{"formula": "K3NdSm2Te6", "sg": "C2/m", "xc": "r²SCAN+rVV10", "Sm–Te nearest-neighbor distance [Å]": 3.15, "Nd–Te nearest-neighbor distance [Å]": 3.18, "K–Te nearest-neighbor distance [Å]": 3.47}